Simulation summary

compound & case & method & remark & result \\
\hline
monoclinic (P21/c) Hf0.5Zr0.5O2 with Al on 6.25% of the cation sites and Ta on 6.25% of the cation sites & clamped to the polar phase's (001) plane at -2% biaxial strain, in its own lowest orientation, one quasi-random Hf14Zr14Al2Ta2O64 cell & r2SCAN+rVV10 & not checked against measurements & average clamped static dielectric constant 18.3; out-of-plane static permittivity at fixed strain, long axis along the film normal and twofold axis in plane 15.6; average ion-clamped dielectric constant ε∞ 4.76; lowest principal static κ at fixed strain 15.3; intermediate principal value of the clamped static dielectric tensor 19.6; largest principal static dielectric constant at fixed strain 20.0 \\
reaction of HF with GeF₂(GeH₃)₂ in water to give GeF₃(GeH₃) and GeH₄ & undissociated molecules at 1 mol/L in pure water, no explicit solvent & LC-ωPBE-D3(BJ)/SMD//B3LYP-D4 & checked against only a few measurements; the continuum hydrates HF too weakly & reaction free energy at 25 °C -38.8 kJ mol⁻¹ \\
wurtzite-structure AlN with 25% of its cation sites occupied by Er & stress-free, one quasi-random Al36Er12N48 cell & r2SCAN+rVV10 & - & ρ 5.328 g/cm3; effective polar phonon frequency perpendicular to the c axis 582 cm-1; effective polar phonon frequency (∥ c) 493 cm-1 \\
OH-terminated α-cristobalite SiO₂(101) with 4.9 single Si-OH groups per nm² & band of the Si-O stretch of OH bonded to Hf and Si (mixed with the motion of the slab's own bonds; one mode per cell) at the reacting site before the step O-HfCl3* + N2H4 → O-HfCl2(NHNH2)* + HCl (earlier: HfCl4 binds at O-H and loses Cl as HCl), 1.6 nm² cell & DFT (PBEsol) & not checked against measurements; less sure, as it couples to atoms that were held & infrared band strength per cell for out-of-plane polarisation 39 km/mol \\
AlI₃(ads) on IrAl(110) with Al/Ir termination & - & RPBE//rev-vdW-DF2 & the same calculation in rev-vdW-DF2 missed its lab check on binding energies & adsorption free energy in the harmonic approximation at 200 °C and 10 Pa -0.60 eV; adsorption free energy in the harmonic approximation at 300 °C and 10 Pa -0.32 eV; adsorption free energy in the harmonic approximation at 400 °C and 10 Pa -0.06 eV \\
InGaZnO₄ (amorphous, bare surface) & surface Zn atom (bonded to 3 O, and to Cl of the adsorbate; 1.5 Å below the adsorbate-free surface's top heavy atom; one of 2 alike) beside reacted SiMe3Cl (split into C3H9Si (on O) and Cl (on Zn)), coverage 0.86 per nm² & PBEsol ΔSCF on r2SCAN+rVV10 geometries & its lab check passed, but had no case like this; one small patch, and a learned potential made the glass; other products may be lower & ΔBE(Zn 2p3/2) vs. the substrate peak 0.33 eV \\
Ru(0001) (clean surface) & trichloro(cyclopentadienyl)hafnium adsorbed on a full inhibitor layer of butanethiol (bound by BuSH → C4H9S* + ½ H2; 5.7 per nm²), less one molecule per cell,, 1.57 nm² cell & optB88-vdW//r2SCAN+rVV10 & not checked against measurements & ΔE_ads for the molecularly adsorbed state (negative = stable) -0.73 eV \\
an isolated pair of neutral Sc and Y atoms & lowest electronic state found, classical scattering by the repulsive part of the potential, by centre-of-mass energy & scalar-relativistic ωB97M-V & not checked against measurements & diffusion cross section at 100 eV 4.17 Å²; diffusion cross section at 300 eV 2.52 Å²; diffusion cross section at 1000 eV 1.29 Å²; diffusion cross section at 3000 eV 0.625 Å² \\
β-Si3N4(0001) with 6.0 NH2 and 6.0 NH per nm² & band of the antisymmetric N-H stretch of NH2 bonded to Mo (one mode per cell) at the reacting site after the step N-MoCl4* + NH3 → N-MoCl3(NH2)* + HCl (earlier: MoCl5 binds at N-H and loses Cl as HCl; one surface proton had also moved), 1.5 nm² cell & r2SCAN+rVV10 & such values missed their lab check in r2SCAN+rVV10; the product may have lower forms & harmonic frequency ω 3581 cm-1; anharmonic wavenumber ν̃_anh (Morse approximation) 3420 cm-1; harmonic frequency with H replaced by D 2643 cm-1 \\
amorphous In-Ga-Zn oxide (In:Ga:Zn = 1:2:1) & Ga atom (bonded to 4 O; 3.61 Å from the defect) at an O vacancy (charge +2; the missing O was bonded to 2 In and 1 Ga; nearest metals Ga at 2.0 Å, In at 2.0 Å, In at 2.9 Å, In at 3.4 Å and Ga at 3.5 Å) & HSE06 on r2SCAN geometries & such values missed their lab check; a learned potential made the glass; includes a lasting rearrangement of the glass & nuclear quadrupole coupling constant C_Q of ⁷¹Ga 17.5 MHz \\
Al(OMe)3 adsorbed on hydroxylated α-Al2O3(0001), with 15.3 bridging OH per nm² & coverage 0.73 per nm², intact & ωB97M-V//r2SCAN+rVV10 & not checked against measurements; counts from the monomer, though the vapour can be largely dimers & electronic adsorption energy ΔE_ads, exothermic negative -2.67 eV \\
amorphous Ga2O3 & Ga atom (bonded to 5 O; 2.84 Å from the defect) at interstitial H (charge -1; as H on metal; nearest metals Ga at 1.6 Å, Ga at 2.0 Å, Ga at 2.7 Å, Ga at 2.8 Å and Ga at 3.2 Å) & DFT (r2SCAN) & not checked against measurements; a learned potential made the glass; usually not the lowest form at this charge; without the cell's charged background, about 0.2 eV higher per unit of positive charge; with the core hole its sign may differ & initial-state gallium 1s core-electron binding energy minus its mean value in the film without defects -0.19 eV; initial-state Ga 1s core-level binding energy shift relative to the same atom in the defect-free structure 0.01 eV \\